Relaxed structures from a DFT study of Fe on Ga's site next to Sn on Ga's site in GaN (P63mc)

They can include metastable forms and reference structures, such as a clean host or a free molecule. Learned potentials proposed many of the starting structures, and made any amorphous part.

A periodic cell (FeGa148N150Sn, net moment 4 μB), relaxed in DD-r2SCAN (18.4% exact exchange):
300
Lattice="15.8551 0 0 -7.9275 13.7309 0 0 0 15.4707" pbc="T T T"
Ga 3.224 1.829 0.008
Ga 6.355 1.831 -0.002
Ga 9.504 1.831 0
Ga 12.637 1.834 0.002
Ga -1.612 4.616 0.002
Ga 1.618 4.616 0.002
Ga 4.764 4.581 -0.001
Ga -3.176 7.33 0
Ga 0 7.333 -0.001
Ga 3.177 7.332 -0.001
Ga 6.344 7.322 0
Ga 1.584 10.07 -0.001
Ga 4.752 10.059 -0.001
Ga 7.928 10.061 -0.001
Ga -6.314 12.77 0.007
Ga 3.163 12.81 -0.001
Ga 6.324 12.767 0.002
N 6.347 1.832 1.945
N 9.514 1.832 1.945
N 12.683 1.83 1.944
N -1.585 4.578 1.944
N 1.586 4.577 1.945
N 4.759 4.579 1.945
N 7.929 4.577 1.943
N 11.1 4.576 1.942
N -3.172 7.322 1.945
N 0 7.323 1.944
N 3.172 7.324 1.944
N 6.343 7.322 1.945
N 9.513 7.321 1.943
N -4.755 10.064 1.945
N -1.585 10.068 1.944
N 1.586 10.069 1.944
N 4.756 10.068 1.944
N 7.927 10.066 1.945
N -3.171 12.815 1.945
N 0.001 12.815 1.944
N 3.171 12.815 1.944
N 6.341 12.815 1.945
N -0.006 1.834 2.02
N 3.182 1.836 1.959
N -6.341 12.803 1.959
Ga 1.617 0.897 2.601
Ga 4.767 0.913 2.585
Ga 7.929 0.914 2.579
Ga 11.092 0.913 2.582
Ga 14.243 0.9 2.611
Ga 0 3.692 2.611
Ga 3.177 3.664 2.586
Ga 6.345 3.662 2.578
Ga 9.512 3.662 2.578
Ga 12.681 3.663 2.583
Ga -1.587 6.415 2.582
Ga 1.588 6.414 2.581
Ga 4.758 6.409 2.579
Ga 7.928 6.407 2.578
Ga 11.097 6.408 2.578
Ga -3.17 9.153 2.579
Ga 0 9.156 2.579
Ga 3.17 9.154 2.58
Ga 6.342 9.151 2.579
Ga 9.514 9.151 2.578
Ga -4.75 11.892 2.585
Ga -1.585 11.899 2.577
Ga 1.583 11.899 2.579
Ga 4.752 11.895 2.581
Ga 7.928 11.893 2.586
N 1.589 0.913 4.534
N 4.759 0.915 4.527
N 7.929 0.915 4.523
N 11.099 0.915 4.524
N 14.266 0.913 4.539
N 0 3.666 4.539
N 3.171 3.663 4.528
N 6.343 3.662 4.522
N 9.513 3.662 4.522
N 12.685 3.661 4.524
N -1.586 6.407 4.524
N 1.585 6.409 4.523
N 4.756 6.409 4.522
N 7.928 6.407 4.522
N 11.098 6.407 4.522
N -3.17 9.153 4.522
N 0 9.154 4.522
N 3.17 9.154 4.523
N 6.341 9.153 4.522
N 9.513 9.152 4.522
N -4.755 11.898 4.527
N -1.584 11.899 4.521
N 1.585 11.9 4.522
N 4.755 11.899 4.523
N 7.926 11.899 4.528
Ga 0.003 1.829 5.167
Ga 3.175 1.831 5.165
Ga 6.344 1.832 5.158
Ga 9.511 1.831 5.158
Ga 12.679 1.832 5.167
Ga -1.59 4.58 5.167
Ga 1.59 4.582 5.166
Ga 4.759 4.578 5.158
Ga 7.927 4.577 5.158
Ga 11.097 4.578 5.158
Ga -3.173 7.324 5.158
Ga 0 7.325 5.158
Ga 3.172 7.324 5.158
Ga 6.342 7.323 5.157
Ga 9.512 7.323 5.158
Ga -4.757 10.067 5.158
Ga -1.586 10.07 5.157
Ga 1.585 10.069 5.157
Ga 4.756 10.067 5.158
Ga 7.927 10.066 5.158
Ga -6.341 12.811 5.165
Ga -3.169 12.814 5.158
Ga -0.001 12.815 5.157
Ga 3.169 12.814 5.158
Ga 6.34 12.809 5.166
N 0 1.83 7.106
N 3.17 1.831 7.105
N 6.343 1.833 7.099
N 9.512 1.831 7.1
N 12.682 1.832 7.105
N -1.588 4.578 7.105
N 1.585 4.58 7.103
N 4.759 4.579 7.098
N 7.927 4.577 7.101
N 11.097 4.577 7.1
N -3.172 7.323 7.1
N -0.001 7.325 7.1
N 3.171 7.324 7.1
N 6.342 7.323 7.1
N 9.512 7.323 7.101
N -4.758 10.067 7.099
N -1.586 10.07 7.1
N 1.585 10.07 7.1
N 4.756 10.069 7.1
N 7.927 10.066 7.098
N -6.343 12.816 7.105
N -3.17 12.815 7.098
N -0.001 12.815 7.1
N 3.169 12.815 7.1
N 6.339 12.814 7.103
Ga 4.759 0.914 7.734
Ga 7.926 0.915 7.735
Ga 11.095 0.914 7.735
Ga 14.269 0.914 7.739
Ga 0.001 3.662 7.739
Ga 3.173 3.664 7.734
Ga 6.342 3.662 7.737
Ga 9.512 3.662 7.735
Ga 12.681 3.663 7.737
Ga -1.586 6.411 7.735
Ga 1.585 6.411 7.736
Ga 4.757 6.408 7.735
Ga 7.927 6.408 7.736
Ga 11.097 6.408 7.735
Ga -3.172 9.155 7.735
Ga -0.001 9.155 7.735
Ga 3.17 9.154 7.735
Ga 6.342 9.153 7.735
Ga 9.512 9.154 7.737
Ga -4.755 11.899 7.734
Ga -1.587 11.901 7.736
Ga 1.583 11.9 7.735
Ga 4.754 11.898 7.736
Ga 7.926 11.896 7.733
Ga 1.586 0.915 7.752
N 1.585 0.915 9.696
N 4.764 0.912 9.67
N 7.928 0.915 9.677
N 11.092 0.913 9.676
N 14.262 0.912 9.678
N -0.001 3.669 9.678
N 3.174 3.673 9.668
N 6.341 3.662 9.68
N 9.512 3.662 9.679
N 12.681 3.663 9.678
N -1.587 6.414 9.676
N 1.585 6.414 9.678
N 4.756 6.411 9.678
N 7.927 6.408 9.679
N 11.097 6.408 9.679
N -3.171 9.154 9.677
N -0.002 9.156 9.678
N 3.169 9.155 9.678
N 6.339 9.152 9.678
N 9.512 9.154 9.68
N -4.751 11.895 9.67
N -1.586 11.9 9.679
N 1.583 11.9 9.678
N 4.75 11.897 9.678
N 7.919 11.892 9.668
Ga -0.008 1.835 10.333
Ga 3.185 1.841 10.316
Ga 6.341 1.83 10.314
Ga 9.509 1.831 10.311
Ga 12.677 1.831 10.306
Ga -1.589 4.583 10.306
Ga 1.591 4.581 10.305
Ga 4.756 4.58 10.316
Ga 7.926 4.577 10.314
Ga 11.096 4.578 10.313
Ga -3.173 7.326 10.311
Ga -0.001 7.326 10.311
Ga 3.172 7.325 10.312
Ga 6.341 7.323 10.313
Ga 9.512 7.324 10.314
Ga -4.756 10.07 10.314
Ga -1.588 10.071 10.312
Ga 1.584 10.07 10.311
Ga 4.755 10.067 10.311
Ga 7.925 10.068 10.316
Ga -6.344 12.797 10.316
Ga -3.175 12.817 10.312
Ga -0.003 12.816 10.312
Ga 3.167 12.814 10.311
Ga 6.341 12.808 10.305
N 12.652 1.833 12.25
N 3.268 1.9 12.226
N -1.604 4.603 12.25
N -6.354 12.697 12.226
N 6.364 1.833 12.256
N 9.509 1.832 12.256
N -0.079 1.876 12.255
N 1.592 4.591 12.251
N 4.77 4.601 12.26
N 7.929 4.579 12.258
N 11.095 4.579 12.259
N -3.174 7.325 12.256
N -0.001 7.329 12.257
N 3.172 7.329 12.257
N 6.342 7.323 12.257
N 9.512 7.32 12.258
N -4.748 10.049 12.256
N 7.913 10.046 12.259
N -1.585 10.07 12.257
N 1.584 10.07 12.256
N 4.752 10.065 12.257
N -3.173 12.816 12.257
N -0.001 12.815 12.257
N 3.165 12.813 12.257
N 6.333 12.802 12.251
Fe 1.66 0.873 12.789
Ga 14.246 0.912 12.831
Ga -0.009 3.683 12.831
Ga 4.765 0.926 12.882
Ga 7.93 0.914 12.89
Ga 11.084 0.912 12.885
Ga 3.185 3.672 12.885
Ga 6.342 3.662 12.886
Ga 9.511 3.661 12.888
Ga 12.682 3.663 12.88
Ga -1.591 6.421 12.885
Ga 1.587 6.416 12.884
Ga 4.759 6.416 12.891
Ga 7.927 6.408 12.889
Ga 11.097 6.409 12.888
Ga 6.336 9.147 12.891
Ga -3.169 9.152 12.889
Ga -0.002 9.159 12.889
Ga 3.167 9.156 12.889
Ga 9.512 9.153 12.886
Ga -4.762 11.887 12.882
Ga -1.591 11.903 12.888
Ga 1.58 11.899 12.889
Ga 4.749 11.895 12.884
Ga 7.925 11.883 12.885
N 4.785 0.91 14.835
N 7.933 0.912 14.836
N 11.082 0.909 14.834
N 14.192 0.869 14.805
N 3.173 3.664 14.843
N 6.345 3.662 14.836
N 9.514 3.66 14.836
N 12.687 3.66 14.835
N 0.001 3.752 14.805
N -1.589 6.425 14.834
N 1.59 6.427 14.833
N 4.757 6.411 14.839
N 7.928 6.407 14.836
N 11.1 6.407 14.836
N -3.166 9.151 14.836
N 0 9.157 14.836
N 3.168 9.156 14.835
N 6.339 9.151 14.839
N 9.514 9.151 14.836
N -4.738 11.878 14.835
N -1.581 11.897 14.835
N 1.582 11.898 14.836
N 4.742 11.887 14.833
N 7.926 11.896 14.842
N 1.688 0.856 14.887
Sn 0.025 1.816 15.428
Ga 7.928 4.578 15.468
Ga 11.093 4.58 15.467
Ga 9.512 7.322 15.468
Ga -4.751 10.058 15.469
Ga -1.585 10.071 15.469
Ga -3.166 12.812 15.466
Ga -0.001 12.814 15.469

A periodic cell (FeGa148N150Sn, charge +1, net moment 5 μB), relaxed in r2SCAN:
300
Lattice="15.919 0 0 -7.9595 13.7863 0 0 0 15.5531" pbc="T T T"
Ga 6.378 1.842 0.008
Ga 9.548 1.84 0.004
Ga 12.72 1.842 0.008
Fe -0.035 1.858 0.042
Ga 3.223 1.858 0.044
Ga -1.604 4.605 0.008
Ga 1.593 4.604 0.011
Ga 4.782 4.603 0.007
Ga 7.96 4.598 0.002
Ga 11.139 4.598 0.002
Ga -3.188 7.353 0.004
Ga -0.002 7.355 0.002
Ga 3.184 7.356 0.003
Ga 6.368 7.352 0.003
Ga 9.549 7.35 0.002
Ga -4.774 10.098 0.008
Ga -1.591 10.109 0.002
Ga 1.59 10.11 0.002
Ga 4.772 10.107 0.003
Ga 7.956 10.099 0.007
Ga -6.366 12.823 0.044
Ga -3.18 12.864 0.01
Ga 0.001 12.866 0.002
Ga 3.18 12.867 0.002
Ga 6.36 12.861 0.011
N -0.006 1.841 1.987
N 3.187 1.84 1.975
N 6.367 1.838 1.957
N 9.549 1.839 1.954
N 12.732 1.838 1.957
N -1.594 4.597 1.957
N 1.591 4.596 1.959
N 4.774 4.596 1.957
N 7.958 4.596 1.954
N 11.142 4.596 1.953
N -3.186 7.353 1.954
N -0.002 7.353 1.954
N 3.183 7.353 1.954
N 6.366 7.353 1.954
N 9.55 7.353 1.954
N -4.777 10.11 1.957
N -1.593 10.11 1.954
N 1.59 10.11 1.953
N 4.774 10.11 1.954
N 7.958 10.11 1.957
N -6.368 12.862 1.975
N -3.186 12.868 1.959
N -0.001 12.868 1.954
N 3.182 12.867 1.953
N 6.366 12.867 1.959
Ga 1.594 0.917 2.609
Ga 4.783 0.917 2.607
Ga 7.96 0.918 2.595
Ga 11.138 0.918 2.595
Ga 14.315 0.915 2.608
Ga -0.003 3.688 2.608
Ga 3.184 3.684 2.607
Ga 6.368 3.678 2.596
Ga 9.55 3.677 2.594
Ga 12.731 3.678 2.596
Ga -1.594 6.438 2.595
Ga 1.591 6.439 2.595
Ga 4.775 6.436 2.595
Ga 7.958 6.434 2.594
Ga 11.141 6.434 2.594
Ga -3.183 9.19 2.595
Ga -0.001 9.192 2.593
Ga 3.181 9.192 2.594
Ga 6.364 9.189 2.595
Ga 9.55 9.188 2.596
Ga -4.771 11.942 2.607
Ga -1.59 11.946 2.595
Ga 1.59 11.947 2.593
Ga 4.77 11.946 2.595
Ga 7.952 11.943 2.607
N 7.958 0.919 4.546
N 11.141 0.919 4.546
N 6.367 3.677 4.547
N 9.55 3.677 4.546
N 12.733 3.677 4.547
N -1.593 6.435 4.546
N 1.591 6.436 4.546
N 4.774 6.435 4.546
N 7.958 6.434 4.546
N 11.142 6.434 4.546
N -3.184 9.191 4.546
N -0.001 9.191 4.545
N 3.182 9.191 4.546
N 6.365 9.191 4.546
N 9.55 9.19 4.547
N -1.592 11.948 4.546
N 1.59 11.948 4.545
N 4.773 11.947 4.546
N 1.592 0.918 4.559
N 4.776 0.919 4.555
N 14.323 0.918 4.557
N -0.002 3.68 4.557
N 3.183 3.677 4.555
N -4.776 11.947 4.556
N 7.957 11.948 4.555
Ga -0.003 1.839 5.188
Ga 3.185 1.839 5.192
Ga 6.371 1.84 5.186
Ga 9.55 1.839 5.184
Ga 12.728 1.84 5.186
Ga -1.598 4.599 5.186
Ga 1.591 4.601 5.188
Ga 4.778 4.599 5.186
Ga 7.959 4.597 5.185
Ga 11.14 4.597 5.184
Ga -3.186 7.353 5.184
Ga -0.002 7.355 5.185
Ga 3.183 7.355 5.185
Ga 6.367 7.353 5.184
Ga 9.55 7.351 5.185
Ga -4.777 10.105 5.186
Ga -1.592 10.109 5.185
Ga 1.59 10.11 5.185
Ga 4.773 10.109 5.185
Ga 7.957 10.105 5.186
Ga -6.369 12.865 5.192
Ga -3.181 12.865 5.187
Ga 0 12.867 5.185
Ga 3.181 12.867 5.185
Ga 6.362 12.864 5.188
N -0.002 1.839 7.147
N 3.183 1.839 7.15
N 6.37 1.84 7.138
N 9.55 1.839 7.137
N 12.73 1.84 7.138
N -1.597 4.598 7.138
N 1.591 4.6 7.139
N 4.777 4.598 7.138
N 7.959 4.596 7.137
N 11.141 4.596 7.137
N -3.186 7.353 7.137
N -0.002 7.354 7.138
N 3.182 7.354 7.138
N 6.367 7.353 7.137
N 9.55 7.352 7.137
N -4.777 10.106 7.138
N -1.593 10.11 7.138
N 1.59 10.11 7.138
N 4.774 10.11 7.138
N 7.958 10.106 7.138
N -6.369 12.867 7.15
N -3.182 12.865 7.139
N -0.001 12.867 7.138
N 3.181 12.867 7.138
N 6.363 12.865 7.139
Ga 1.59 0.92 7.776
Ga 4.784 0.916 7.768
Ga 7.961 0.918 7.774
Ga 11.138 0.918 7.774
Ga 14.317 0.917 7.766
Ga -0.004 3.686 7.766
Ga 3.185 3.686 7.767
Ga 6.369 3.678 7.775
Ga 9.55 3.677 7.775
Ga 12.73 3.679 7.774
Ga -1.594 6.438 7.774
Ga 1.59 6.439 7.776
Ga 4.775 6.437 7.774
Ga 7.958 6.434 7.775
Ga 11.141 6.434 7.775
Ga -3.183 9.189 7.774
Ga -0.001 9.192 7.776
Ga 3.181 9.192 7.775
Ga 6.364 9.189 7.774
Ga 9.55 9.188 7.775
Ga -4.77 11.942 7.768
Ga -1.589 11.946 7.776
Ga 1.59 11.947 7.776
Ga 4.77 11.946 7.776
Ga 7.951 11.942 7.767
N 4.786 0.915 9.724
N 7.961 0.918 9.728
N 11.138 0.918 9.728
N 14.314 0.916 9.724
N -0.004 3.688 9.724
N 3.185 3.688 9.724
N 6.367 3.677 9.729
N 9.55 3.677 9.729
N 12.732 3.678 9.728
N -1.594 6.438 9.728
N 1.59 6.436 9.731
N 4.774 6.437 9.728
N 7.958 6.434 9.729
N 11.142 6.434 9.729
N -3.182 9.19 9.728
N -0.001 9.192 9.73
N 3.181 9.192 9.729
N 6.363 9.189 9.728
N 9.55 9.19 9.729
N -4.768 11.94 9.724
N -1.592 11.947 9.731
N 1.59 11.948 9.73
N 4.772 11.947 9.731
N 7.949 11.94 9.724
N 1.59 0.919 9.758
Ga -0.029 1.854 10.316
Ga 3.209 1.854 10.316
Ga -6.369 12.836 10.316
Ga 6.378 1.841 10.363
Ga 9.55 1.84 10.366
Ga 12.721 1.842 10.361
Ga -1.602 4.605 10.361
Ga 1.591 4.603 10.362
Ga 4.782 4.605 10.363
Ga 7.961 4.597 10.367
Ga 11.139 4.598 10.367
Ga 9.55 7.35 10.367
Ga -3.187 7.353 10.366
Ga -0.002 7.356 10.367
Ga 3.183 7.356 10.367
Ga 6.367 7.352 10.366
Ga -4.774 10.099 10.363
Ga -1.592 10.108 10.367
Ga 1.59 10.11 10.367
Ga 4.772 10.108 10.367
Ga 7.954 10.099 10.363
Ga -3.18 12.864 10.364
Ga 0.001 12.867 10.367
Ga 3.18 12.867 10.367
Ga 6.36 12.864 10.362
N 6.384 1.844 12.318
N 9.55 1.841 12.319
N 12.714 1.845 12.316
N -0.084 1.886 12.291
N 3.264 1.886 12.29
N -1.61 4.61 12.316
N 1.592 4.594 12.322
N 4.788 4.609 12.319
N 7.961 4.598 12.321
N 11.138 4.598 12.32
N 9.55 7.35 12.321
N -3.188 7.352 12.319
N -0.002 7.353 12.322
N 3.183 7.353 12.322
N 6.368 7.352 12.32
N -4.773 10.091 12.318
N -1.594 10.109 12.322
N 1.59 10.11 12.321
N 4.774 10.109 12.322
N 7.954 10.091 12.319
N -6.369 12.772 12.29
N -3.187 12.869 12.324
N -0.001 12.868 12.322
N 3.182 12.868 12.322
N 6.368 12.867 12.322
Sn 1.591 0.919 12.952
Ga 4.831 0.913 12.97
Ga 7.97 0.918 12.962
Ga 11.129 0.919 12.962
Ga 14.265 0.912 12.965
Ga -0.025 3.733 12.965
Ga 3.206 3.729 12.969
Ga 6.376 3.682 12.963
Ga 9.55 3.678 12.961
Ga 12.723 3.683 12.962
Ga -1.599 6.445 12.962
Ga 1.591 6.444 12.962
Ga 4.779 6.445 12.962
Ga 7.959 6.433 12.961
Ga 11.14 6.433 12.961
Ga -3.178 9.181 12.962
Ga 0 9.192 12.961
Ga 3.18 9.192 12.961
Ga 6.359 9.181 12.962
Ga 9.55 9.18 12.963
Ga -4.743 11.902 12.97
Ga -1.584 11.943 12.962
Ga 1.59 11.946 12.961
Ga 4.765 11.943 12.962
Ga 7.924 11.902 12.969
N 4.78 0.92 14.917
N 7.959 0.918 14.914
N 11.137 0.919 14.915
N 14.31 0.911 14.911
N -0.002 3.695 14.911
N 3.183 3.676 14.916
N 6.366 3.677 14.915
N 9.549 3.677 14.914
N 12.733 3.677 14.914
N -1.595 6.438 14.915
N 1.593 6.436 14.915
N 4.774 6.435 14.915
N 7.958 6.434 14.914
N 11.142 6.434 14.914
N -3.184 9.19 14.914
N -0.001 9.191 14.914
N 3.182 9.191 14.913
N 6.365 9.19 14.915
N 9.55 9.191 14.915
N -4.775 11.943 14.917
N -1.594 11.949 14.914
N 1.59 11.948 14.914
N 4.774 11.945 14.915
N 7.959 11.948 14.916
N 1.61 0.908 15.001

A periodic cell (FeGa148N150Sn, net moment 4 μB), relaxed in r2SCAN:
300
Lattice="15.919 0 0 -7.9595 13.7863 0 0 0 15.5531" pbc="T T T"
Ga 3.234 1.836 0.004
Ga 6.38 1.839 0
Ga 9.541 1.839 0.001
Ga 12.686 1.842 0.004
Ga -1.62 4.636 0.004
Ga 1.624 4.635 0.004
Ga 4.782 4.599 -0.001
Ga 11.137 4.599 -0.001
Ga -3.19 7.361 0.001
Ga 0 7.362 0
Ga 3.19 7.362 0
Ga 6.369 7.352 0.001
Ga -4.77 10.099 0
Ga -1.591 10.111 -0.001
Ga 1.59 10.111 0
Ga 4.771 10.1 0
Ga 7.96 10.102 -0.001
Ga -6.341 12.825 0.004
Ga 6.349 12.819 0.004
Ga -0.001 12.866 -0.001
Ga 3.176 12.862 0
N -0.007 1.842 2.042
N 3.191 1.841 1.963
N 6.371 1.84 1.954
N 9.551 1.839 1.954
N 12.733 1.838 1.955
N -1.593 4.597 1.955
N 1.592 4.597 1.956
N 4.776 4.597 1.954
N 7.96 4.596 1.952
N 11.144 4.595 1.953
N -3.185 7.352 1.954
N 0 7.353 1.954
N 3.185 7.354 1.954
N 6.368 7.352 1.954
N 9.551 7.351 1.952
N -4.775 10.106 1.954
N -1.592 10.109 1.953
N 1.592 10.11 1.953
N 4.775 10.108 1.954
N 7.959 10.108 1.954
N -6.367 12.859 1.963
N -3.184 12.867 1.954
N 0 12.867 1.953
N 3.183 12.867 1.954
N 6.366 12.866 1.956
Ga 1.622 0.901 2.62
Ga 4.785 0.917 2.598
Ga 7.96 0.918 2.594
Ga 11.135 0.917 2.597
Ga 14.297 0.903 2.629
Ga -0.001 3.71 2.629
Ga 3.189 3.678 2.6
Ga 6.369 3.677 2.593
Ga 9.55 3.677 2.593
Ga 12.732 3.678 2.599
Ga -1.594 6.441 2.597
Ga 1.594 6.441 2.597
Ga 4.777 6.434 2.593
Ga 7.96 6.433 2.593
Ga 11.142 6.434 2.593
Ga -3.183 9.191 2.594
Ga -0.001 9.193 2.593
Ga 3.183 9.191 2.595
Ga 6.367 9.189 2.593
Ga 9.551 9.189 2.593
Ga -4.77 11.941 2.598
Ga -1.591 11.947 2.592
Ga 1.59 11.947 2.593
Ga 4.77 11.942 2.597
Ga 7.96 11.942 2.6
N 4.777 0.919 4.549
N 7.96 0.918 4.546
N 11.143 0.919 4.548
N 6.368 3.677 4.545
N 9.551 3.676 4.545
N 12.736 3.676 4.549
N -1.592 6.434 4.548
N 1.592 6.435 4.547
N 4.775 6.434 4.545
N 7.959 6.433 4.545
N 11.143 6.433 4.545
N -3.183 9.19 4.546
N 0 9.191 4.545
N 3.183 9.191 4.546
N 6.367 9.19 4.545
N 9.551 9.19 4.545
N -4.775 11.946 4.549
N -1.591 11.947 4.544
N 1.591 11.948 4.545
N 4.774 11.947 4.547
N 1.595 0.917 4.56
N 14.322 0.916 4.564
N -0.001 3.682 4.564
N 3.183 3.678 4.551
N 7.958 11.948 4.551
Ga 0.001 1.837 5.194
Ga 3.189 1.839 5.194
Ga 6.369 1.839 5.186
Ga 9.549 1.839 5.186
Ga 12.729 1.84 5.197
Ga -1.597 4.6 5.197
Ga 1.596 4.6 5.196
Ga 4.778 4.597 5.186
Ga 7.959 4.596 5.186
Ga 11.141 4.597 5.187
Ga -3.186 7.354 5.186
Ga 0 7.355 5.187
Ga 3.185 7.354 5.186
Ga 6.368 7.352 5.185
Ga 9.551 7.352 5.186
Ga -4.776 10.107 5.186
Ga -1.592 10.11 5.185
Ga 1.591 10.11 5.186
Ga 4.775 10.108 5.186
Ga 7.959 10.107 5.186
Ga -6.366 12.862 5.194
Ga -3.182 12.866 5.186
Ga -0.001 12.867 5.185
Ga 3.182 12.866 5.187
Ga 6.365 12.861 5.196
N 0 1.838 7.143
N 3.184 1.838 7.143
N 6.369 1.84 7.136
N 9.55 1.839 7.137
N 12.733 1.839 7.144
N -1.594 4.596 7.144
N 1.591 4.598 7.142
N 4.778 4.597 7.135
N 7.959 4.596 7.138
N 11.142 4.596 7.138
N -3.185 7.353 7.137
N 0 7.354 7.137
N 3.184 7.353 7.137
N 6.368 7.352 7.137
N 9.551 7.352 7.138
N -4.777 10.108 7.136
N -1.592 10.11 7.137
N 1.591 10.11 7.137
N 4.775 10.109 7.137
N 7.959 10.107 7.135
N -6.368 12.867 7.143
N -3.183 12.866 7.134
N -0.001 12.867 7.137
N 3.182 12.867 7.137
N 6.365 12.866 7.142
Ga 1.592 0.919 7.79
Ga 4.778 0.917 7.775
Ga 7.958 0.919 7.777
Ga 11.14 0.918 7.778
Ga 14.327 0.918 7.783
Ga 0 3.676 7.783
Ga 3.186 3.679 7.776
Ga 6.367 3.676 7.778
Ga 9.55 3.677 7.777
Ga 12.732 3.678 7.779
Ga -1.593 6.437 7.778
Ga 1.592 6.437 7.778
Ga 4.776 6.434 7.777
Ga 7.959 6.434 7.777
Ga 11.142 6.434 7.777
Ga -3.185 9.191 7.777
Ga -0.001 9.192 7.777
Ga 3.183 9.191 7.777
Ga 6.367 9.19 7.777
Ga 9.551 9.191 7.778
Ga -4.773 11.946 7.775
Ga -1.593 11.948 7.778
Ga 1.59 11.948 7.777
Ga 4.773 11.946 7.778
Ga 7.958 11.944 7.776
N 1.593 0.918 9.743
N 4.783 0.916 9.721
N 7.96 0.918 9.728
N 11.138 0.917 9.728
N 14.323 0.916 9.732
N 0 3.681 9.732
N 3.187 3.686 9.72
N 6.367 3.677 9.73
N 9.55 3.677 9.73
N 12.732 3.678 9.729
N -1.593 6.439 9.728
N 1.591 6.439 9.729
N 4.776 6.436 9.728
N 7.959 6.434 9.73
N 11.142 6.434 9.73
N -3.183 9.191 9.728
N -0.001 9.192 9.729
N 3.182 9.192 9.729
N 6.365 9.189 9.728
N 9.551 9.191 9.73
N -4.77 11.943 9.721
N -1.591 11.948 9.729
N 1.59 11.948 9.729
N 4.77 11.945 9.729
N 7.952 11.94 9.72
Ga -0.004 1.84 10.392
Ga 3.197 1.848 10.366
Ga 6.368 1.837 10.37
Ga 9.548 1.838 10.367
Ga 12.728 1.838 10.361
Ga -1.596 4.601 10.361
Ga 1.597 4.599 10.361
Ga 4.776 4.598 10.371
Ga 7.958 4.596 10.369
Ga 11.141 4.597 10.369
Ga -3.186 7.355 10.367
Ga -0.001 7.356 10.367
Ga 3.185 7.354 10.367
Ga 6.367 7.353 10.369
Ga 9.55 7.353 10.369
Ga -4.775 10.11 10.37
Ga -1.593 10.111 10.368
Ga 1.59 10.11 10.367
Ga 4.775 10.108 10.367
Ga 7.957 10.108 10.371
Ga -6.369 12.85 10.366
Ga -3.186 12.868 10.367
Ga -0.002 12.868 10.368
Ga 3.181 12.866 10.367
Ga 6.367 12.86 10.361
N 6.386 1.84 12.321
N 9.548 1.84 12.32
N 12.707 1.841 12.314
N -0.052 1.868 12.332
N 3.266 1.895 12.292
N -1.608 4.618 12.314
N 1.598 4.607 12.315
N 4.786 4.614 12.323
N 7.961 4.597 12.322
N 11.14 4.597 12.323
N -3.187 7.354 12.32
N -0.001 7.357 12.322
N 3.185 7.357 12.321
N 6.368 7.352 12.321
N 9.551 7.35 12.322
N -4.768 10.093 12.321
N -1.591 10.11 12.321
N 1.591 10.11 12.321
N 4.772 10.106 12.321
N 7.948 10.091 12.323
N -6.376 12.768 12.292
N -3.184 12.867 12.32
N 0 12.866 12.321
N 3.179 12.865 12.322
N 6.36 12.855 12.315
Fe 1.679 0.869 12.855
Ga 14.308 0.916 12.903
Ga -0.007 3.694 12.903
Ga 4.785 0.926 12.953
Ga 7.962 0.918 12.959
Ga 11.13 0.917 12.955
Ga 3.194 3.684 12.954
Ga 6.368 3.677 12.956
Ga 9.549 3.676 12.958
Ga 12.733 3.677 12.951
Ga -1.596 6.446 12.955
Ga 1.593 6.441 12.954
Ga 4.778 6.44 12.96
Ga 7.959 6.434 12.958
Ga 11.142 6.435 12.958
Ga -3.182 9.189 12.959
Ga -0.001 9.195 12.959
Ga 3.181 9.192 12.958
Ga 6.363 9.185 12.96
Ga 9.551 9.19 12.956
Ga -4.778 11.937 12.953
Ga -1.595 11.949 12.958
Ga 1.588 11.947 12.959
Ga 4.77 11.943 12.954
Ga 7.958 11.935 12.954
N 1.695 0.859 14.924
N 4.802 0.914 14.912
N 7.963 0.916 14.914
N 11.125 0.913 14.912
N 14.244 0.872 14.882
N 3.185 3.678 14.918
N 6.37 3.676 14.913
N 9.551 3.676 14.914
N 12.737 3.675 14.913
N -0.001 3.772 14.882
N 4.776 6.436 14.916
N 7.959 6.433 14.913
N 11.144 6.434 14.914
N -1.596 6.452 14.912
N 1.596 6.452 14.911
N -3.18 9.189 14.914
N 0 9.194 14.913
N 3.181 9.192 14.913
N 6.365 9.189 14.916
N 9.552 9.189 14.913
N -4.758 11.927 14.912
N -1.588 11.946 14.913
N 1.589 11.946 14.913
N 4.761 11.934 14.911
N 7.959 11.946 14.918
Sn 0.023 1.824 15.518
Ga 7.959 4.597 15.551
Ga 9.55 7.352 15.551
Ga -3.178 12.863 15.55
